DFT results

Within r²SCAN+SOC, a neutral Au vacancy in Sr2Pt3AuSi4 [P-4m2] (40-atom cell) is found to have an electronic density of states near the Fermi level (within about 0.4 eV) of 0.417 states/eV per atom.
Within PBEsol, Al substituting for Mg in MgIn2GeN4 [I-42m] (1 in 5) is found to have a computed max. energy gap near E$_F$ of 0.757 eV and a computed energy gap between occupied and unoccupied states of 0.000 eV.
A $\mathrm{Pa_{U}}$ center in Ba$_3$UAgS$_6$ [R-3c, No. 167] (1-in-4 replacement) was studied in rVV10+U, where its net μ$_{spin}$ per cell equals 3 Bohr magnetons and its highest spin moment of any atom equals 1.325 Bohr magnetons.
Within HSE06, the V$_{10}$Mn(100) surface [C2/m, No. 12] (6.9-Å-thick slab) is found to have an electronic density of states near the Fermi level (within about 0.2 eV) of 0.830 states/eV per atom.
the RuTlF$_6$(11-20) surface [R-3m, No. 166] (7.7-Å-thick slab) was studied in PBEsol, where its highest spin moment of any atom equals 2.071 Bohr magnetons.
A neutral $\mathrm{Ga_{In}}$ center in InGaSSe [Pmn2$_1$, No. 31] (periodic cell with 32 atoms) was studied in HSE06, where its computed max. energy gap near E$_F$ equals 1.909 eV and its computed energy gap between occupied and unoccupied states equals 1.909 eV.
Within RPA@r²SCAN, LaYAlGa [I-4m2, No. 119] is found to have an alloy formation enthalpy from the Fm-3m parent compounds LaYAl$_2$ and LaYGa$_2$ of 25.95 meV per atom.
Within HSE06, the Zr$_5$Fe$_4$Rh(101) surface [P4/mmm, No. 123] (12.4-Å-thick slab) is found to have a net magnetization of 0.52 μB per atom.
A $\mathrm{Be_{Si}}$ center (site 2 of 2) in coesite (silica) (1-in-8 replacement) was studied in r2SCAN, where its substitutional energy equals 6.48 eV.
A thin film exposing the (100) face of potassium manganese fluoride (thickness ≈ 9 Å, Br substituted for the outermost F) was studied in LDA, where its highest spin moment of any atom equals 4.576 Bohr magnetons.
A sheet of HfZrS2Te2 was studied in r2SCAN, where its computed energy gap between occupied and unoccupied states equals 0.000 eV.
Within PET-OMAD-S (machine-learned potential), the (001) surface of Y5AuTe4 [I4/m] (12.1 Å film) is found to have a surface energy γ of 0.49 J m⁻².